Simulation summary

| Compound | System | Method | Remark | Molecular ΔE$_{ads}$ (negative for binding) [eV] |
|---|---|---|---|---|
| bare Ru(0001) | H2O adsorbed on a full inhibitor layer of benzenethiol (bound by PhSH → C6H5S* + ½ H2; 1.9 per nm²), 1.57 nm² cell | optB88-vdW//r2SCAN+rVV10 | r2SCAN+rVV10 missed its lab check on layers' densities and losses | -0.36 |
| non-crystalline HfO$_{2}$ with an areal fluorine density of 6.7 atoms nm⁻² | tricarbonyl(trimethylenemethane)ruthenium adsorbed on a full inhibitor layer of butanethiol (bound by BuSH + F* → C4H9S* + HF; 4.2 per nm²), surface cell area 1.19 nm² | rev-vdW-DF2//r2SCAN+rVV10 | not checked against measurements; one patch of a glass that a learned potential made; the slab has a lower form | -0.60 |
| clean TiN(100) | (ethylcyclopentadienyl)(pyrrolyl)ruthenium adsorbed on a full inhibitor layer of acetylacetone (enol) (bound by Hacac → C5H7O2* + ½ H2; 3.4 per nm²), less one molecule per cell,, surface cell area 1.78 nm² | rev-vdW-DF2//r2SCAN+rVV10 | not checked against measurements | -0.58 |
| bare (110) face of tungsten | tetrakis(dimethylamido)hafnium adsorbed on a full inhibitor layer of 1-hexene (bound by BuCHCH2 → C6H11* + ½ H2; 3.4 per nm²), less one molecule per cell,, surface cell area 1.48 nm² | optB88-vdW//r2SCAN+rVV10 | not checked against measurements | -1.16 |
| (101) face of α-cristobalite (SiO$_{2}$) bearing 4.9 chlorine atoms per square nanometer | (cyclopentadienyl)tris(dimethylamido)hafnium adsorbed, surface cell area 1.63 nm² | rev-vdW-DF2//r2SCAN+rVV10 | not checked against measurements | -0.55 |
| bare (111) face of copper | HfCl4 adsorbed on a full inhibitor layer of 1,3-diisopropylimidazol-2-ylidene (bound by IiPr → IiPr*; 1.3 per nm²), surface cell area 1.48 nm² | r2SCAN+rVV10 | not checked against measurements; it binds more strongly between the inhibitors | -0.55 |